{"compound": "a-Ga2O3", "system": "Ga atom (with a share of the trapped electrons; neighbours O at 1.95, 1.97 and 1.98 Å; nearest metal Ga at 2.46 Å; 2.45 Å from the defect) at an O vacancy holding one H (charge -1; as H on metal; the missing O was bonded to 3 Ga; nearest metals Ga at 1.7 Å, Ga at 1.8 Å, Ga at 2.5 Å, Ga at 3.0 Å and Ga at 3.7 Å)", "method": "HSE06 ΔSCF on r2SCAN geometries", "remark": "not checked against measurements; a learned potential made the glass; metals trap two of the electrons, and in HSE06 such forms are almost never as stable as charge +1; without the cell's charged background, about 0.2 eV higher per unit of positive charge", "XPS chemical shift ΔE_b of the Ga 2p level relative to its mean in the defect-free film [eV]": -0.07}
{"compound": "a-InGaZnO4", "system": "Ga atom (neighbours O at 1.89, 1.94, 1.97 and 1.97 Å; H at 1.69 Å; nearest metal In at 3.00 Å; 1.69 Å from the defect) at an O vacancy holding one H (charge +1; as H on metal; the missing O was bonded to 2 In, 1 Ga and 1 Zn; nearest metals Ga at 2.0 Å, In at 2.3 Å, Zn at 2.3 Å, In at 2.4 Å and Zn at 3.3 Å)", "method": "HSE06 ΔSCF on r2SCAN geometries", "remark": "not checked against measurements; a learned potential made the glass; without the cell's charged background, about 0.2 eV higher per unit of positive charge", "XPS chemical shift ΔE_b of the Ga 2p level relative to its mean in the defect-free film [eV]": 0.46}
{"compound": "wurtzite GaN", "space_group": "P63mc", "system": "P on N's site next to interstitial Ga, charge +3, atom: Ga with 3 N at 1.96 to 1.98 Å, 1 P at 2.42 Å and 6 Ga at 2.43 to 2.62 Å, part of the defect", "method": "r2SCAN ΔSCF", "remark": "such values missed their lab check, which had only other elements", "ΔE_B(Ga 2p) relative to the perfect crystal [eV]": 2.63, "initial-state contribution to the Ga 2p core-level shift relative to the perfect crystal [eV]": 3.04, "final-state contribution to the Ga 2p core-level shift relative to the perfect crystal [eV]": -0.41}
{"compound": "a-In–Ga–Zn–O with cation ratio In:Ga:Zn = 4:1:1", "system": "Ga atom (neighbours O at 1.85, 1.89, 1.90, 1.91 and 2.13 Å; nearest metal Ga at 2.88 Å), quenched sample no. 4, free of defects", "method": "HSE06 ΔSCF on r2SCAN geometries", "remark": "not checked against measurements; a learned potential made the glass", "XPS chemical shift ΔE_b of the Ga 2p level relative to its mean in the defect-free film [eV]": -0.05}